Computed values

1. radium indium hydride (RaIn2H6) (#160): r2SCAN+SOC direction-averaged hole mass m_h (harmonic mean) 1.167 mₑ
2. terbium oxysulfide (#164): GGA-PBEsol electronic DOS in a window of about ±0.2 eV centered on the Fermi energy 2.737 states/eV per atom, spin polarization near the Fermi level -100 %, maximum site-projected spin moment 5.833 μB; vs experimental value: ordered moment 8.36 μB (for Tb, 1.5 K)
3. CaCsCO3F (#187): G0W0+BSE E_B of the lowest-lying direct exciton 1.801 eV, index of refraction n at a wavelength of 589 nm accounting for electron-hole attraction 1.653
4. TiRuGa (Imma): optB88-vdW electronic DOS in a window of about ±0.2 eV centered on the Fermi energy 1.105 states/eV per atom
5. SiBr2Cl (C2/m): BEEF-vdW calculated band gap 4.1 eV
6. Ti2ZrGeO8 (#82): GGA-PBEsol (remark: doubtful: two programs disagree under PBEsol) E_form -2.8 eV per atom
7. AgInSn2 (P4/mmm), +4.5% shear strain between [100] and [001]: r²SCAN (remark: doubtful) strain energy per atom 0.474 meV per atom
8. Ag-Al compound AgAl4 (#166): GGA-PBEsol frequency of the lowest Γ-point optical mode (negative values denote imaginary frequencies) 75.13 cm⁻¹
9. Ga6P2As3Sb (#25), constrained to the In6P2As3Sb lattice: r²SCAN mean nearest-neighbour distance 2.600 Å, avg. NN distance at the Ga site (4 neighbors) 2.650 Å
10. Sr-Ag-Mg compound Sr2AgMg (#38): HSE06 (remark: without LO-TO splitting) highest optical phonon frequency at Γ 191 cm⁻¹
11. Sr2LaAl9 (R-3m): PET-OMat-S (machine-learned potential) K_0 57 GPa
12. TaPt2 (Immm), +1.2% shear strain between [100] and [010]: LDA electronic DOS in a window of about ±0.2 eV centered on the Fermi energy 0.525 states/eV per atom, Fermi-surface average of v_F 6.034 10⁵ m/s